Simulation summary

compound	symmetry	method	calculated minimum direct band gap with spin-orbit coupling [eV]
C4H18Cl6Hg3N2O2S2	P-1	r²SCAN+rVV10	3.28
PdI2O6	Pbca	r²SCAN+rVV10	1.49
Cs3Sn2I2Cl5	I4/mmm	r²SCAN+rVV10	1.23
Na4Sn4C6O12F6	P-1	r²SCAN	2.55